- interfacial Cl in the Ru(0001)/Ti(0001) coincidence cell, most stable site, one solute atom per 1.01 nm², matched at 16:13 surface cells, rotated by 13.9°, Ti strained by 2.2% and 2.2%: r²SCAN (remark: an idealized interface, with no sites tried inside the Ti; a lower structure may exist; a lower, rearranged form isn't counted) nearest Ti neighbor distance of the Cl solute 2.33 Å, nearest Ru neighbor distance of the Cl solute 2.37 Å, Hirshfeld-projected local moment on the Cl impurity atom 0.00 μB, V_Voronoi of the Cl solute 14.7 Å3